DFT results

| Crystal | Case | Method | Remark | Result |
|---|---|---|---|---|
| Si(100)-(2×1), with one OH and one H on each dimer, and every OH on the same side of the row | band of the bend of OH bonded to Si (mixed with the rock of CH3 bonded to N; one mode per cell) at the reacting site after the step O-H* + Hf(NEtMe)4 → O-Hf(NEtMe)3* + HNEtMe, 1.2 nm² cell | DFT-PBEsol | not checked against measurements; the product may have lower forms | infrared intensity (per cell, field normal to the surface) 21 km/mol |
| α-cristobalite SiO2(101) with 4.9 single silanols per nm² | band of the antisymmetric deformation of SiH3 bonded to O (2 modes per cell) at the reacting site before the step O-SiH3* + H2O → O-SiH2(OH)* + H2 (earlier: SiH3(NiPr2) binds at O-H and loses NiPr2 as HNiPr2), 1.6 nm² cell | DFT-PBEsol | not checked against measurements; rough, from few k-points | infrared intensity (per cell, summed over both in-plane directions) 130 km/mol |